DFT results

harmonic transition-state theory on optB88-vdW//rev-vdW-DF2 gives the dissociation of adsorbed SiH3N(CH3)2 into adsorbed SiH2N(CH3)2 and H on the Si-terminated C54-TiSi2(111) surface precovered with 3.7 N(CH3)2/nm² (surface cell area 1.36 nm²) (remark: the same calculation in rev-vdW-DF2 missed its lab check on clean surfaces' barriers; an adsorbed state may be short-lived; it may split as it lands; the layer rearranges into a higher form than its reference, and a lower one may exist; may be too fast, as any rise to the separated fragments isn't counted) a log10 of the forward rate constant in s⁻¹ at 200 °C of 3.9, a log10 of the forward rate constant in s⁻¹ at 300 °C of 5.0 and a log10 of the forward rate constant in s⁻¹ at 400 °C of 5.7. LAK on r²SCAN geometries gives an In atom (neighbours O at 2.12, 2.12, 2.50, 2.58 and 2.65 Å; H at 2.02 Å; nearest metal Ga at 3.03 Å; 1.86 Å from the defect) with the most spin in its sphere at an O vacancy holding one H (charge 0; as H on metal; the missing O was bonded to 1 In, 1 Ga and 1 Zn; nearest metals In at 1.9 Å, Ga at 1.9 Å, Zn at 2.3 Å, Ga at 3.5 Å and Ga at 3.7 Å) in In-Ga-Zn oxide (amorphous, 1:4:1 metal atomic ratio) (remark: a learned potential made the glass; it may ionize in a larger cell; this form is never the stable one in HSE06) a s-channel spin population in the atom's projector augmented-wave sphere of 0.189 electrons, a l = 1 projected spin population in the atom's PAW augmentation sphere of 0.040 electrons and a d-projected spin population within the atomic PAW sphere of -0.006 electrons. DD-PBE0 on HSE06 geometries gives a Mg atom occupying an Al lattice site adjacent to the H interstitial in θ-Al2O3 (charge -1, spin 1/2, on the Al site with 6 O at a mean 1.93 Å, about C1 symmetry, nucleus: O with 3 Al at 1.76 to 1.82 Å, 2.52 Å from the atom with the most spin) (remark: this charge is never the stable one) an isotropic hyperfine interaction with the oxygen-17 nucleus of -39.2 MHz, a uniaxial hyperfine constant b of the oxygen-17 nucleus (A∥ = a + 2b) of -6.81 MHz, a quadrupolar coupling constant χ of oxygen-17 of 3.53 MHz and a Voronoi spin population of the atom of 0.041 electrons. r²SCAN-D4/SMD//B3LYP-D4 predicts that SiH2(OH)-SiH3 + H2O2 + F⁻ in water, oxidation at the Si-Si bond (cluster model of silicon) (stepwise oxidation mechanism, with 3 additional explicit waters, etchant as a preformed complex at 1 M) (remark: this method missed its lab check) has a free energy of activation ΔG_act (25 °C, max. rise from reactants or any prior minimum) of 51.6 kJ/mol and a base-10 logarithm of the per-bond Eyring rate in s⁻¹ at 25 °C and a pre-associated etchant concentration of 1 mol L⁻¹ of 3.8. transition-state theory with Eckart tunneling on PBE0-D3(BJ)//ωB97X-D3(BJ) predicts that the reaction CoCl2(g) + Si2H6(g) → Co(SiH3)Cl(g) + SiH3Cl(g) (remark: not checked against measurements) has a base-10 logarithm of the limiting high-pressure rate constant k_∞ in cm³ molecule⁻¹ s⁻¹ at 100 °C of -22.7, a base-10 logarithm of the limiting high-pressure rate constant k_∞ in cm³ molecule⁻¹ s⁻¹ at 200 °C of -20.7, a base-10 logarithm of the limiting high-pressure rate constant k_∞ in cm³ molecule⁻¹ s⁻¹ at 300 °C of -19.4 and a base-10 logarithm of the limiting high-pressure rate constant k_∞ in cm³ molecule⁻¹ s⁻¹ at 400 °C of -18.4. RPBE//rev-vdW-DF2 gives the reaction Hf(N(CH3)2)3(NH2)(Cp)* → Hf(HN(CH3)2)(N(CH3)2)2Cp(NH)* on Hf/N-terminated HfN(100) (remark: a much lower path may exist) an activation energy (E_a) relative to the adsorbed reactant state of 1.04 eV. rev-vdW-DF2 predicts that the HCOOH* → COOH* + H* step on the (211) facet of Rh precovered with 1.7 hfac per nm² (1.78 nm² cell, hfac: hexafluoroacetylacetonate) (remark: this method missed its lab check on clean surfaces' barriers; the layer has a lower arrangement that the search missed; the search may have missed a lower arrangement of the layer; the saddle is mainly another motion than the bond's breaking) has an activation energy (E_a) relative to the adsorbed reactant state of 0.48 eV and an activation energy of the reverse reaction from the separately adsorbed products of 1.14 eV. HSE06 gives Ge-on-Hf substitutional defect near the amorphous HfO2/amorphous InGaZn4O7 heterointerface (at a depth of 1.1 Å in amorphous HfO2 from interface 1, 5-fold coordinated by O) (remark: one site in one model; includes a wider rearrangement of the stack; involves a charge at which the stack's own anions bond to each other; this method missed its lab check) an E(+2/0) − E_V, with E_V of amorphous InGaZn4O7 of 1.19 eV, a CTL (+2/0) depth below the a-InGaZn4O7 CBM of 1.28 eV, an E(+2/0) − E_V, with E_V of amorphous HfO2 of 0.93 eV and a CTL (+2/0) depth below the a-HfO2 CBM of 4.62 eV.